Within transition-state theory on optB88-vdW//r2SCAN+rVV10 (no better than guessing on published processes), the initial uptake of MoCl5 with no inhibitor on bare Pt(111) versus amorphous SiO2 with 4.1 OH per nm² (precursor at 10 Pa) (remark: r2SCAN+rVV10 missed its lab check on sticking probabilities; first steps on ideal surfaces, not a film's selectivity; one patch of a glass that a learned potential made; the limits are for a further step that takes 1 s or no time; the slab has a lower form; this approach missed its lab check on selectivity; uptake on Pt(111) may be too high; uptake on SiO2 may be too low) is found to have a lower limit of log10 of the uptake rate on Pt(111) over that on SiO2 (550 °C) of -2.0 and a upper limit of log10 of the uptake rate on Pt(111) over that on SiO2 (550 °C) of 1.0.